Relaxed structures from a DFT study of these cases:
- B on C's site with added H near the interface of SiO2 on the polar faces of 4H-SiC
- B on C's site near the interface of SiO2 on the polar faces of 4H-SiC

They can include metastable forms and reference structures, such as a clean host or a free molecule. Learned potentials proposed many of the starting structures, and made any amorphous part.

A periodic cell (BC90H9O63Si120), relaxed in r2SCAN:
283
Lattice="11.0972 0 0 -0.4268 11.089 0 -0.8096 0.6209 25.9901" pbc="T T T"
C 4.061 4.632 0.498
C 4.929 1.632 0.64
C 3.17 7.621 0.619
C 7.96 1.036 0.727
C 0.972 5.297 0.72
C 6.158 6.859 0.692
C 8.275 9.023 0.694
C 2.317 10.555 0.749
C 10.85 0.106 0.756
C 1.885 2.378 0.75
C 10.013 3.047 0.777
C 7.032 3.885 0.768
C 9.183 6.062 0.806
C 0.182 8.284 0.793
C 5.302 9.812 0.774
Si 3.624 2.895 1.226
Si 2.753 5.849 1.162
Si 6.595 2.171 1.338
Si 5.738 5.126 1.285
Si 7.853 7.317 1.343
Si 4.877 8.081 1.324
Si 1.895 8.814 1.333
Si 7.032 10.317 1.261
Si 1.459 0.657 1.37
Si 0.605 3.575 1.375
Si 8.737 4.313 1.381
Si -0.226 6.581 1.426
Si 9.982 9.494 1.369
Si 4.032 11.039 1.353
Si 9.632 1.36 1.486
C 2.75 5.839 3.117
C 6.593 2.147 3.225
C 3.619 2.895 3.155
C 5.728 5.108 3.186
C 7.875 7.315 3.225
C 4.877 8.068 3.208
C 1.904 8.801 3.222
C 10 9.517 3.25
C 7.033 10.308 3.182
C 4.034 11.032 3.232
C 1.468 0.665 3.251
C 9.601 1.384 3.32
C 0.618 3.605 3.253
C 8.735 4.352 3.254
C -0.222 6.568 3.279
Si 3.184 1.175 3.848
Si 5.309 3.383 3.833
Si 2.34 4.122 3.813
Si 7.437 5.59 3.845
Si 4.447 6.337 3.814
Si 1.496 7.069 3.842
Si 6.591 8.567 3.826
Si 6.17 0.425 3.851
Si 0.21 1.892 3.912
Si 8.297 2.628 3.881
Si 10.445 4.84 3.882
Si 9.581 7.8 3.88
Si 3.606 9.303 3.856
Si 0.619 10.023 3.871
Si 8.726 10.747 3.888
C 6.169 0.414 5.745
C 5.312 3.378 5.735
C 2.342 4.122 5.727
C 7.441 5.593 5.737
C 4.452 6.339 5.718
C 1.493 7.071 5.739
C 6.589 8.563 5.726
C 3.184 1.17 5.752
C 0.201 1.895 5.787
C 8.296 2.629 5.762
C 10.443 4.847 5.761
C 9.584 7.805 5.762
C 3.607 9.301 5.751
C 0.622 10.027 5.766
C 8.725 10.753 5.769
Si 1.482 0.666 6.398
Si 9.579 1.393 6.38
Si 6.584 2.135 6.371
Si 3.612 2.89 6.381
Si 0.639 3.626 6.375
Si 8.727 4.359 6.365
Si 5.728 5.108 6.353
Si 2.762 5.841 6.375
Si -0.217 6.576 6.364
Si 7.864 7.325 6.355
Si 4.883 8.063 6.361
Si 1.907 8.796 6.383
Si 10.01 9.53 6.391
Si 7.016 10.276 6.385
Si 4.036 11.023 6.385
C 8.73 4.359 8.242
C 5.725 5.111 8.236
C -0.214 6.582 8.241
C 7.861 7.334 8.231
C 1.48 0.671 8.289
C 9.578 1.392 8.253
C 6.58 2.127 8.254
C 3.613 2.885 8.282
C 0.643 3.628 8.255
C 2.758 5.841 8.275
C 4.885 8.06 8.255
C 1.906 8.797 8.275
C 10.012 9.537 8.275
C 7.017 10.28 8.275
C 4.035 11.018 8.283
Si 10.038 3.108 8.848
Si 6.992 3.86 8.831
Si 9.16 6.116 8.821
Si 7.874 0.918 8.908
Si 4.881 1.65 8.939
Si 1.909 2.402 8.925
Si 4.032 4.608 8.915
Si 1.051 5.347 8.908
Si 6.163 6.83 8.882
Si 3.187 7.566 8.911
Si 0.196 8.302 8.896
Si 8.298 9.047 8.898
Si 5.315 9.778 8.909
Si 2.331 10.523 8.918
Si -0.663 11.268 8.908
C 10.047 3.1 10.71
C 6.984 3.855 10.68
C 9.158 6.126 10.67
C 7.876 0.926 10.818
C 1.905 2.414 10.833
C 4.035 4.61 10.824
C 1.046 5.346 10.819
C 6.165 6.828 10.781
C 3.189 7.569 10.82
C 0.188 8.297 10.785
C 8.3 9.049 10.794
C 5.328 9.765 10.805
C 2.327 10.524 10.81
C -0.666 11.279 10.802
C 4.879 1.647 10.872
Si 8.729 4.362 11.101
Si 1.474 0.683 11.427
Si 6.606 2.173 11.439
Si 5.768 5.094 11.389
Si -0.265 6.565 11.395
Si 7.878 7.305 11.388
Si 1.887 8.798 11.415
Si 10.016 9.548 11.399
Si 7.027 10.282 11.436
Si 9.583 1.431 11.451
Si 3.596 2.902 11.508
Si 0.598 3.625 11.46
Si 2.758 5.846 11.457
Si 4.9 8.053 11.459
Si 4.049 10.966 11.47
C 8.738 4.363 12.825
C 1.448 0.706 13.287
C 5.813 5.084 13.272
C -0.306 6.538 13.299
C 7.89 7.287 13.287
C 1.825 8.773 13.292
C 10.022 9.567 13.272
C 7.043 10.291 13.326
C 9.566 1.467 13.427
C 6.644 2.232 13.365
C 0.551 3.637 13.418
C 2.766 5.871 13.365
C 4.91 8.029 13.409
C 3.564 2.964 13.469
B 4.016 11 13.479
Si 7.63 5.453 13.803
Si 8.36 2.909 13.879
Si 10.186 4.807 13.857
Si 4.547 6.28 13.931
Si 1.384 7.056 13.908
Si 9.586 7.827 13.855
Si 0.614 10.067 13.902
Si 8.742 10.784 13.932
Si 6.282 0.517 13.974
Si 3.115 1.221 14.033
Si 0.193 1.887 14.003
Si 5.34 3.424 13.964
Si 2.232 4.213 14.047
Si 6.652 8.542 13.97
Si 3.476 9.066 14.054
H 4.464 10.442 14.454
C 8.714 4.423 15.153
H 1.235 7.119 15.358
O 9.525 7.954 15.488
O 0.691 10.234 15.548
O 6.23 0.532 15.601
O 5.516 3.616 15.599
O 4.766 6.142 15.565
O 6.977 8.587 15.605
O 8.745 10.53 15.567
O 2.88 1.161 15.671
O 0.348 1.656 15.671
O 1.974 4.481 15.668
O 3.251 8.812 15.667
Si 8.481 9.024 16.14
H 8.693 4.459 16.239
Si 1.48 0.58 16.258
Si 5.171 4.894 16.533
H 10.37 1.758 17.105
Si 2.378 5.09 17.121
Si 6.253 0.794 17.178
O 2.407 6.705 17.172
Si 3.035 8.199 17.162
O 7.451 1.846 17.399
O 3.865 4.53 17.417
O 4.889 1.483 17.741
O 6.26 5.27 17.663
O 8.752 8.979 17.709
O 4.513 8.188 17.802
O 6.057 10.425 17.871
O 1.184 11.502 17.855
O 10.023 1.548 17.985
O 2.053 9.092 18.09
O 1.476 4.52 18.335
Si 8.631 2.191 18.439
O 8.764 3.811 18.554
Si 5.561 9.078 18.638
O 8.96 6.518 18.741
Si 8.379 8.02 18.952
O 6.765 8.074 19.027
Si 1.457 10.325 18.961
Si 4.552 2.219 19.153
O 2.983 2.577 19.314
Si 5.878 5.045 19.265
O 5.471 3.494 19.445
Si 8.712 5.111 19.519
Si 1.867 3.677 19.677
H 4.829 5.948 19.728
O 0.047 10.024 19.678
O 8.179 1.482 19.822
O 4.848 9.548 19.995
O 7.224 5.246 20.145
O 0.509 2.992 20.239
O 2.5 10.669 20.175
O 4.981 1.152 20.282
O 8.998 8.647 20.294
O 9.802 4.9 20.688
Si 4.054 10.764 20.677
Si 10.073 9.717 20.846
O 2.424 4.652 20.88
Si 8.673 1.193 21.324
Si -0.523 3.625 21.333
O 9.269 11.023 21.362
O 1.053 6.713 21.75
O 9.506 2.513 21.778
O -0.249 9.029 22.09
O 7.346 0.943 22.236
Si 1.656 5.264 22.178
O 4.512 10.676 22.23
O 0.417 4.24 22.524
Si 0.19 7.641 22.76
Si 5.615 11.525 23.078
O 9.964 6.793 23.199
O 2.544 5.538 23.502
O 5.217 1.573 23.843
O 1.138 7.917 24.049
O 8.834 4.457 24.094
O 4.089 3.699 24.213
O 9.775 2.03 24.321
O 5.089 5.983 24.309
O 3.937 8.173 24.262
O 6.68 8.242 24.271
O 2.391 10.112 24.328
O 8.704 10.376 24.327
O 6.152 10.645 24.31
O -0.002 11.225 24.328
O 2.614 1.579 24.36
Si 9.591 5.873 24.467
Si 3.681 5.179 24.603
Si 4.064 2.206 24.749
Si 5.324 7.509 24.814
Si 2.443 8.556 24.761
Si 7.314 9.667 24.832
Si 1.498 11.312 24.897
Si 9.633 11.62 24.884
Si 8.8 3.119 25.041
O 7.448 2.136 25.317
O -0.091 5.661 25.279
O 8.549 6.761 25.347
H 0.993 3.011 25.645
H 6.256 4.494 25.663
H -0.647 8.858 25.688
H 4.459 10.444 25.672

A periodic cell (BC90H9O63Si120), relaxed in r2SCAN:
283
Lattice="11.0972 0 0 -0.4268 11.089 0 -0.8096 0.6209 25.9901" pbc="T T T"
C 4.06 4.642 0.495
C 4.928 1.642 0.641
C 3.171 7.631 0.618
C 7.96 1.046 0.725
C 1.885 2.388 0.748
C 0.972 5.307 0.717
C 6.158 6.869 0.69
C 8.276 9.031 0.694
C 2.317 10.565 0.747
C 10.85 0.116 0.754
C 10.013 3.057 0.775
C 7.032 3.895 0.766
C 9.183 6.072 0.804
C 0.183 8.294 0.791
C 5.302 9.822 0.774
Si 3.624 2.906 1.225
Si 2.754 5.86 1.16
Si 6.595 2.181 1.336
Si 5.738 5.136 1.282
Si 7.854 7.326 1.342
Si 4.877 8.091 1.322
Si 1.896 8.824 1.331
Si 7.033 10.326 1.259
Si 1.459 0.667 1.367
Si 0.605 3.585 1.372
Si 8.737 4.323 1.379
Si -0.225 6.591 1.423
Si 9.983 9.504 1.367
Si 4.032 11.049 1.352
Si 9.632 1.37 1.483
C 2.751 5.85 3.115
C 1.469 0.675 3.248
C 6.595 2.158 3.224
C 3.619 2.906 3.153
C 5.729 5.118 3.184
C 7.876 7.325 3.224
C 4.879 8.078 3.207
C 1.906 8.812 3.221
C 10.001 9.527 3.248
C 7.035 10.318 3.18
C 4.035 11.043 3.231
C 9.602 1.394 3.318
C 0.619 3.616 3.251
C 8.736 4.363 3.252
C -0.221 6.579 3.277
Si 6.172 0.436 3.849
Si 3.185 1.186 3.845
Si 5.31 3.394 3.831
Si 2.34 4.134 3.81
Si 7.439 5.601 3.845
Si 4.449 6.347 3.813
Si 1.497 7.079 3.84
Si 6.593 8.577 3.826
Si 0.21 1.903 3.908
Si 8.3 2.64 3.878
Si 10.446 4.851 3.881
Si 9.582 7.81 3.879
Si 3.607 9.313 3.854
Si 0.62 10.033 3.869
Si 8.728 10.757 3.886
C 6.172 0.425 5.743
C 3.185 1.182 5.749
C 5.314 3.39 5.733
C 2.343 4.136 5.723
C 7.443 5.603 5.737
C 4.455 6.35 5.719
C 1.494 7.081 5.737
C 6.592 8.573 5.726
C 3.609 9.312 5.75
C 0.201 1.907 5.782
C 8.3 2.64 5.758
C 10.444 4.858 5.761
C 9.586 7.815 5.762
C 0.623 10.038 5.764
C 8.728 10.763 5.768
Si 1.481 0.679 6.391
Si 9.581 1.404 6.377
Si 6.589 2.148 6.364
Si 3.612 2.904 6.373
Si 0.64 3.638 6.373
Si 8.729 4.37 6.365
Si 5.731 5.12 6.354
Si 2.763 5.853 6.375
Si -0.215 6.587 6.365
Si 7.866 7.335 6.357
Si 4.886 8.073 6.361
Si 1.909 8.805 6.379
Si 10.013 9.539 6.391
Si 7.019 10.286 6.384
Si 4.039 11.035 6.378
C 6.588 2.141 8.247
C 8.734 4.369 8.243
C 5.729 5.123 8.239
C -0.21 6.593 8.243
C 7.864 7.342 8.234
C 1.477 0.684 8.279
C 9.579 1.402 8.25
C 3.612 2.902 8.272
C 0.645 3.64 8.253
C 2.76 5.855 8.276
C 4.889 8.072 8.258
C 1.909 8.805 8.27
C 10.016 9.545 8.276
C 7.022 10.29 8.274
C 4.037 11.033 8.279
Si 10.041 3.117 8.848
Si 6.997 3.872 8.834
Si 9.165 6.125 8.826
Si 7.877 0.928 8.908
Si 4.887 1.678 8.91
Si 1.91 2.413 8.919
Si 4.035 4.623 8.915
Si 1.054 5.357 8.91
Si 6.166 6.842 8.89
Si 3.191 7.579 8.916
Si 0.202 8.311 8.901
Si 8.303 9.054 8.9
Si 5.32 9.789 8.904
Si 2.323 10.533 8.897
Si -0.663 11.276 8.904
C 10.052 3.105 10.709
C 6.99 3.864 10.685
C 9.165 6.131 10.675
C 7.879 0.932 10.819
C 4.89 1.702 10.838
C 1.908 2.422 10.827
C 4.038 4.627 10.823
C 1.052 5.353 10.821
C 6.166 6.844 10.793
C 3.196 7.581 10.827
C 0.202 8.306 10.796
C 8.305 9.051 10.794
C 5.324 9.794 10.807
C 2.322 10.541 10.781
C -0.668 11.283 10.796
Si 8.736 4.367 11.107
Si 4.044 11.056 11.343
Si 1.467 0.691 11.416
Si 5.772 5.102 11.398
Si -0.255 6.57 11.405
Si 7.886 7.308 11.396
Si 1.902 8.806 11.437
Si 10.022 9.552 11.405
Si 7.036 10.286 11.441
Si 9.586 1.434 11.454
Si 6.619 2.181 11.453
Si 3.594 2.925 11.505
Si 0.602 3.631 11.461
Si 2.763 5.856 11.463
Si 4.9 8.071 11.483
H 3.629 10.159 12.695
C 8.74 4.347 12.83
C 1.435 0.694 13.273
C 5.817 5.071 13.28
C -0.29 6.532 13.308
C 7.905 7.271 13.294
C 1.876 8.778 13.329
C 10.036 9.558 13.276
C 7.07 10.261 13.325
C 9.568 1.458 13.429
C 6.634 2.183 13.381
C 0.557 3.63 13.417
C 2.776 5.865 13.368
C 4.921 8.031 13.443
C 3.568 2.954 13.462
B 4.009 10.975 13.479
Si 7.636 5.439 13.809
Si 8.352 2.888 13.885
Si 10.191 4.797 13.861
Si 4.554 6.276 13.941
Si 1.407 7.062 13.916
Si 9.6 7.818 13.861
Si 0.631 10.052 13.905
Si 8.754 10.773 13.937
Si 6.249 0.417 13.967
Si 3.096 1.203 13.991
Si 0.194 1.881 14.004
Si 5.346 3.4 13.969
Si 2.238 4.206 14.048
Si 6.67 8.523 13.978
Si 3.539 9.12 14.177
C 8.717 4.409 15.157
H 1.26 7.112 15.368
O 9.543 7.95 15.493
O 6.138 0.457 15.591
O 2.889 1.16 15.636
O 5.512 3.602 15.603
O 4.758 6.128 15.576
O 6.993 8.569 15.613
O 0.702 10.231 15.55
O 8.75 10.521 15.573
O 0.359 1.649 15.67
O 1.979 4.469 15.668
O 3.28 8.818 15.761
Si 8.493 9.013 16.146
H 8.695 4.445 16.243
Si 1.502 0.578 16.25
Si 5.167 4.878 16.539
H 10.364 1.727 17.097
Si 2.375 5.065 17.129
Si 6.221 0.736 17.16
O 2.39 6.679 17.201
Si 3.032 8.166 17.231
O 7.44 1.773 17.365
O 3.864 4.512 17.426
O 4.876 1.446 17.746
O 6.257 5.261 17.666
O 8.755 8.964 17.716
O 1.219 11.493 17.847
O 4.501 8.118 17.888
O 6.028 10.375 17.871
O 10.012 1.522 17.977
O 2.041 9.061 18.143
O 1.472 4.477 18.335
Si 8.607 2.151 18.413
O 8.729 3.775 18.523
O 8.958 6.487 18.717
Si 5.561 9.041 18.673
Si 8.393 7.992 18.953
Si 1.462 10.327 18.974
O 6.781 8.055 19.056
Si 4.563 2.193 19.156
O 2.998 2.558 19.33
Si 5.883 5.021 19.266
O 5.49 3.465 19.429
Si 8.709 5.076 19.491
Si 1.872 3.65 19.683
H 4.831 5.912 19.746
O 0.044 10.057 19.684
O 8.161 1.46 19.807
O 4.863 9.533 20.032
O 7.232 5.222 20.141
O 0.523 2.95 20.249
O 2.509 10.668 20.186
O 5 1.136 20.29
O 9.039 8.603 20.289
O 9.813 4.862 20.646
Si 4.061 10.755 20.693
Si 10.075 9.709 20.843
O 2.416 4.641 20.878
Si 8.657 1.177 21.31
Si -0.522 3.598 21.321
O 9.237 10.995 21.354
O 1.05 6.707 21.747
O 9.501 2.49 21.764
O -0.235 9.036 22.09
O 7.335 0.942 22.232
Si 1.645 5.255 22.173
O 4.501 10.676 22.251
O 0.404 4.232 22.515
Si 0.194 7.643 22.756
Si 5.611 11.529 23.085
O 9.964 6.8 23.195
O 2.534 5.528 23.5
O 5.218 1.581 23.848
O 1.144 7.917 24.046
O 8.83 4.467 24.092
O 4.098 3.708 24.216
O 9.774 2.042 24.319
O 5.083 5.995 24.304
O 3.937 8.188 24.261
O 6.68 8.251 24.269
O 2.385 10.12 24.325
O 8.704 10.386 24.326
O 6.153 10.656 24.319
O -0.003 11.238 24.325
O 2.615 1.59 24.36
Si 9.59 5.883 24.464
Si 3.677 5.187 24.599
Si 4.065 2.216 24.751
Si 5.323 7.519 24.811
Si 2.442 8.566 24.759
Si 7.316 9.675 24.832
Si 1.497 11.323 24.895
Si 9.633 11.632 24.881
Si 8.8 3.13 25.038
O 7.449 2.146 25.317
O -0.093 5.669 25.277
O 8.55 6.772 25.345
H 0.994 3.021 25.643
H 6.255 4.504 25.661
H -0.646 8.869 25.686
H 4.459 10.453 25.672

A periodic cell (BC90H9O63Si120), relaxed in r2SCAN:
283
Lattice="11.0972 0 0 -0.4268 11.089 0 -0.8096 0.6209 25.9901" pbc="T T T"
C 4.061 4.634 0.496
C 4.93 1.634 0.641
C 3.171 7.623 0.619
C 7.961 1.038 0.727
C 1.886 2.381 0.749
C 0.972 5.299 0.718
C 6.159 6.862 0.69
C 8.277 9.024 0.694
C 2.318 10.558 0.748
C 10.851 0.109 0.755
C 10.013 3.049 0.776
C 7.033 3.888 0.767
C 9.184 6.064 0.806
C 0.184 8.287 0.792
C 5.303 9.814 0.774
Si 3.625 2.898 1.226
Si 2.754 5.852 1.16
Si 6.596 2.173 1.337
Si 5.739 5.128 1.283
Si 7.854 7.319 1.343
Si 4.878 8.084 1.323
Si 1.896 8.816 1.332
Si 7.034 10.319 1.26
Si 1.46 0.659 1.369
Si 0.606 3.577 1.373
Si 8.738 4.315 1.381
Si -0.225 6.583 1.425
Si 9.984 9.497 1.367
Si 4.033 11.041 1.352
Si 9.633 1.362 1.485
C 2.752 5.842 3.116
C 1.47 0.668 3.25
C 6.596 2.151 3.225
C 3.621 2.898 3.154
C 5.73 5.111 3.185
C 7.877 7.318 3.225
C 4.88 8.071 3.207
C 1.907 8.804 3.222
C 10.002 9.52 3.249
C 7.036 10.311 3.181
C 4.036 11.036 3.232
C 9.604 1.387 3.32
C 0.62 3.609 3.252
C 8.737 4.356 3.253
C -0.22 6.571 3.279
Si 6.173 0.428 3.85
Si 3.186 1.178 3.847
Si 5.311 3.387 3.832
Si 2.342 4.126 3.812
Si 7.44 5.594 3.846
Si 4.45 6.34 3.813
Si 1.499 7.071 3.841
Si 6.594 8.57 3.826
Si 0.212 1.896 3.91
Si 8.301 2.632 3.88
Si 10.447 4.844 3.882
Si 9.584 7.804 3.88
Si 3.608 9.306 3.854
Si 0.621 10.026 3.87
Si 8.729 10.75 3.888
C 6.174 0.418 5.744
C 5.316 3.382 5.734
C 2.345 4.127 5.725
C 7.445 5.597 5.738
C 4.456 6.343 5.719
C 1.496 7.073 5.738
C 6.593 8.566 5.727
C 3.187 1.174 5.751
C 0.203 1.9 5.785
C 8.301 2.633 5.761
C 10.446 4.851 5.762
C 9.588 7.809 5.763
C 3.611 9.304 5.75
C 0.625 10.031 5.765
C 8.729 10.756 5.769
Si 1.483 0.672 6.394
Si 9.583 1.397 6.38
Si 6.59 2.14 6.368
Si 3.615 2.896 6.377
Si 0.642 3.631 6.376
Si 8.731 4.363 6.366
Si 5.732 5.112 6.354
Si 2.765 5.845 6.376
Si -0.213 6.58 6.366
Si 7.868 7.329 6.357
Si 4.887 8.066 6.36
Si 1.91 8.798 6.38
Si 10.015 9.534 6.393
Si 7.021 10.279 6.385
Si 4.041 11.027 6.38
C 8.736 4.363 8.244
C 5.73 5.116 8.239
C -0.208 6.587 8.243
C 7.866 7.337 8.234
C 1.481 0.678 8.283
C 9.582 1.396 8.254
C 6.588 2.134 8.25
C 3.615 2.893 8.277
C 0.648 3.633 8.256
C 2.763 5.846 8.277
C 4.89 8.063 8.255
C 1.91 8.798 8.269
C 10.018 9.541 8.278
C 7.023 10.284 8.276
C 4.04 11.024 8.281
Si 6.998 3.865 8.834
Si 9.167 6.12 8.826
Si 7.879 0.923 8.91
Si 4.889 1.665 8.922
Si 1.914 2.407 8.923
Si 10.043 3.112 8.851
Si 4.038 4.614 8.918
Si 1.056 5.352 8.911
Si 6.169 6.834 8.888
Si 3.192 7.571 8.915
Si 0.203 8.306 8.901
Si 8.305 9.051 8.902
Si 5.322 9.778 8.9
Si 2.326 10.525 8.899
Si -0.659 11.272 8.909
C 10.053 3.103 10.713
C 6.992 3.859 10.685
C 9.167 6.13 10.674
C 7.882 0.928 10.821
C 1.911 2.419 10.834
C 4.042 4.614 10.828
C 1.053 5.35 10.822
C 6.171 6.834 10.788
C 3.197 7.573 10.823
C 0.2 8.304 10.792
C 8.309 9.052 10.798
C 5.34 9.765 10.804
C 2.33 10.529 10.782
C -0.66 11.283 10.806
C 4.892 1.668 10.851
Si 8.738 4.367 11.107
Si 1.474 0.692 11.426
Si 6.618 2.178 11.45
Si 5.777 5.098 11.398
Si -0.255 6.571 11.404
Si 7.887 7.308 11.395
Si 1.902 8.802 11.431
Si 10.024 9.551 11.409
Si 7.038 10.284 11.446
Si 4.072 10.995 11.364
Si 9.588 1.435 11.457
Si 3.602 2.909 11.51
Si 0.603 3.631 11.465
Si 2.765 5.85 11.463
Si 4.904 8.053 11.48
H 3.079 11.156 12.747
C 8.744 4.36 12.83
C 1.462 0.713 13.302
C 5.821 5.085 13.279
C -0.291 6.542 13.306
C 7.903 7.286 13.292
C 1.86 8.786 13.308
C 10.028 9.573 13.281
C 7.036 10.288 13.331
C 9.568 1.466 13.432
C 6.642 2.215 13.379
C 0.557 3.637 13.421
C 2.776 5.873 13.367
C 4.923 8.027 13.423
C 3.577 2.967 13.479
B 3.997 10.968 13.484
Si 7.639 5.454 13.808
Si 8.36 2.905 13.886
Si 10.194 4.81 13.862
Si 4.554 6.287 13.938
Si 1.406 7.075 13.91
Si 9.598 7.829 13.861
Si 0.629 10.064 13.912
Si 8.735 10.784 13.942
Si 6.218 0.483 13.961
Si 0.193 1.888 14.011
Si 5.356 3.426 13.973
Si 6.657 8.536 13.975
Si 3.119 1.256 14.091
Si 2.235 4.222 14.052
Si 3.536 9.143 14.101
C 8.72 4.423 15.158
H 1.254 7.128 15.36
O 9.537 7.956 15.494
O 6.124 0.45 15.585
O 5.52 3.615 15.608
O 4.763 6.139 15.572
O 6.986 8.572 15.609
O 0.701 10.238 15.559
O 8.739 10.526 15.577
O 2.874 1.187 15.71
O 0.344 1.654 15.679
O 1.974 4.479 15.67
O 3.286 8.825 15.703
Si 8.483 9.016 16.147
H 8.699 4.46 16.244
Si 1.471 0.58 16.278
Si 5.169 4.894 16.541
H 10.351 1.74 17.101
Si 2.375 5.087 17.126
Si 6.22 0.736 17.155
O 2.395 6.7 17.178
Si 3.042 8.189 17.177
O 7.434 1.78 17.352
O 3.862 4.527 17.422
O 4.875 1.439 17.748
O 6.255 5.274 17.671
O 8.747 8.962 17.717
O 4.508 8.136 17.845
O 6.044 10.381 17.867
O 1.175 11.497 17.872
O 10 1.525 17.978
O 2.06 9.087 18.104
O 1.474 4.505 18.336
Si 8.593 2.153 18.411
O 8.716 3.776 18.526
O 8.948 6.484 18.715
Si 5.557 9.045 18.655
Si 8.381 7.988 18.952
Si 1.457 10.314 18.972
O 6.769 8.053 19.051
Si 4.556 2.194 19.153
O 2.992 2.568 19.312
Si 5.876 5.024 19.269
O 5.488 3.465 19.421
Si 8.7 5.076 19.494
Si 1.871 3.661 19.675
H 4.821 5.91 19.75
O 0.045 10.008 19.68
O 8.146 1.458 19.802
O 4.849 9.536 20.009
O 7.224 5.223 20.147
O 0.52 2.96 20.235
O 2.497 10.66 20.189
O 4.98 1.14 20.294
O 9.022 8.593 20.294
O 9.805 4.862 20.648
Si 4.051 10.751 20.687
Si 10.068 9.692 20.842
O 2.419 4.639 20.879
Si 8.655 1.17 21.301
Si -0.525 3.596 21.314
O 9.239 10.99 21.336
O 1.049 6.702 21.75
O 9.503 2.482 21.753
O -0.248 9.027 22.096
O 7.337 0.932 22.229
Si 1.644 5.25 22.174
O 4.505 10.664 22.241
O 0.402 4.225 22.51
Si 0.191 7.635 22.759
Si 5.611 11.518 23.079
O 9.963 6.789 23.197
O 2.532 5.518 23.502
O 5.216 1.569 23.842
O 1.142 7.911 24.048
O 8.829 4.458 24.093
O 4.101 3.7 24.216
O 9.773 2.034 24.317
O 5.082 5.988 24.305
O 3.937 8.18 24.262
O 6.68 8.243 24.27
O 2.386 10.113 24.326
O 8.704 10.378 24.326
O 6.152 10.647 24.315
O -0.002 11.231 24.326
O 2.615 1.583 24.361
Si 9.589 5.873 24.466
Si 3.678 5.178 24.6
Si 4.067 2.207 24.749
Si 5.323 7.511 24.812
Si 2.442 8.558 24.76
Si 7.316 9.668 24.832
Si 1.497 11.316 24.896
Si 9.633 11.624 24.881
Si 8.799 3.121 25.039
O 7.448 2.137 25.318
O -0.094 5.66 25.279
O 8.549 6.763 25.347
H 0.995 3.014 25.644
H 6.256 4.497 25.662
H -0.646 8.861 25.687
H 4.46 10.446 25.672
